Calculated properties

HSE06 hybrid DFT gives Lu2ScAlO6 (space group C2/m) (-1.5% axial strain in the [010] direction) a mean electron effective mass of 0.55 electron masses. r2SCAN+D3(BJ)-ATM gives C6H12Se2 (space group P-1) (pressure: 1.5 GPa) a mean electron effective mass of 2.28 electron masses. r2SCAN meta-GGA gives La4Ti3O12 (space group R-3) (remark: doubtful) a mean electron effective mass of 1.79 electron masses. r2SCAN meta-GGA gives Ga2S3 (space group I41md) (-2% uniaxial strain along [001]) (remark: doubtful) a mean electron effective mass of 0.32 electron masses. HSE06+D3 predicts that C10H10O4S2 (space group P-1) (pressure: 4 GPa) has a mean electron effective mass of 1.26 electron masses. DFT-LDA predicts that Mo4SeTe7 (space group P3m1) has a mean electron effective mass of 0.48 electron masses. r2SCAN meta-GGA gives BiO2 (space group C2/c) (biaxial ε∥ = +1%, (001) plane) a mean electron effective mass of 0.68 electron masses. r2SCAN+rVV10 gives GeSb4STe6 (space group P-3m1) (remark: doubtful: the gap is so narrow that the bands may be inverted) a mean electron effective mass of 0.12 electron masses. rVV10 predicts that C10H34N4Rb2O22P4 (space group P-1) (remark: doubtful) has a mean electron effective mass of 6.71 electron masses. DFT (PBEsol) gives Al3In2P2Sb3 (space group Cm) a mean electron effective mass of 0.08 electron masses. DFT-LDA predicts that C2H6Zn (space group P2_1/c) has a mean electron effective mass of 1.13 electron masses. LAK gives SrPb2SnTe3S (space group Pm) a mean electron effective mass of 0.31 electron masses. DFT (PBEsol) gives CuGaSi2O6 (space group R3) (biaxial ε∥ = -1%, (0001) plane) a mean electron effective mass of 0.36 electron masses. GLLB-SC predicts that CO2 (space group P42/mnm) has a mean electron effective mass of 0.78 electron masses. HSE06+D3(BJ) gives C4H21NO6 (space group P2_1/m) (pressure: 0.5 GPa) a mean electron effective mass of 0.87 electron masses. MVS predicts that titanite-type CaGe2O5 (space group C2/c) has a mean electron effective mass of 0.36 electron masses. r2SCAN meta-GGA gives CdCN2 (space group R-3m) a mean electron effective mass of 0.67 electron masses. HSE06 hybrid DFT gives BaCaNH (space group P63mc) a mean electron effective mass of 2.45 electron masses. DFT-LDA predicts that Ba3SrO4 (space group Cmmm) (remark: doubtful) has a mean electron effective mass of 0.50 electron masses. HSE06+D3 predicts that RuO4 (space group C2/c) (at 3 GPa) has a mean electron effective mass of 2.24 electron masses. HSE06 hybrid DFT gives CsScSe2 (space group C2/c) a mean electron effective mass of 1.36 electron masses. HSE06+D3(BJ) predicts that C8H8I4 (space group P2_1/c) (+3% axial strain in the [010] direction) has a mean electron effective mass of 1.75 electron masses. optB86b-vdW predicts that C12H12CrO6 (space group R3) (remark: doubtful: the result may have an error that comes from the set-up or the analysis) has a mean electron effective mass of 5.19 electron masses. GLLB-SC predicts that Na2Ta2Se3S (space group P3m1) (+2% biaxial strain parallel to (0001), zero out-of-plane strain) (remark: doubtful) has a mean electron effective mass of 0.61 electron masses. SCAN+rVV10 gives Sr2Sc2O5 (space group P4/mmm) a mean electron effective mass of 0.75 electron masses. r2SCAN+D3(BJ) predicts that C4H12F4O2Se2Sn2 (space group P-1) (remark: doubtful) has a mean electron effective mass of 1.59 electron masses. EV93 predicts that Ga2CuAgO4 (space group P-6m2) has a mean electron effective mass of 0.44 electron masses. rVV10 gives C8H6N2O2S4 (space group P-1) (pressure: 1.5 GPa) a mean electron effective mass of 0.75 electron masses. rVV10 gives C6H9N3S2 (space group P21) (at 1 GPa) a mean electron effective mass of 1.95 electron masses. DFT (PBEsol) predicts that Zr2N2Te (space group Immm) (remark: doubtful: the gap is so narrow that the bands may be inverted) has a mean electron effective mass of 0.30 electron masses. DFT (PBEsol) gives Ta3NbO6 (space group P-1) (+2.4% strain along [100], no Poisson relaxation) (remark: doubtful) a mean electron effective mass of 2.05 electron masses. BEEF-vdW predicts that BeZn3TeS3 (space group Amm2) has a mean electron effective mass of 0.19 electron masses.